First-principles data

Compound; Symmetry; Case; Functional; Energy of the disordered local moment (DLM) state above the ordered state [meV per spin]; Fraction of the local moment magnitude retained in the spin-disordered state [%]; Pressure difference Δp (magnetically disordered minus ordered) [GPa]
NaMn2AuP2; I4mm; transition: Néel; r2SCAN; 271; 102; 1.4